Task: estimate the r²SCAN+rVV10 result for one Mo atom on free-standing pristine monolayer 1H-WSe2, at 6% biaxial tension (where it lands).
Answer: net atomic charge of Mo from Bader analysis 0.74 e, d_min(Mo–Se) 2.58 Å and d_min(Mo–W) 2.92 Å

Task: estimate the r²SCAN result for a vacancy–fluorine defect pair (V_{O}–F_{O}) in rutile germanium(IV) oxide (ground-state configuration in each charge state) (remark: one charge would lose its carrier to a band; not checked against measurements).
Answer: ε(+1/0) − E_v 2.75 eV, pressure coefficient of ε(+1/0) − E_V 34 meV/GPa and d[E_C − ε(+1/0)]/dP 17 meV/GPa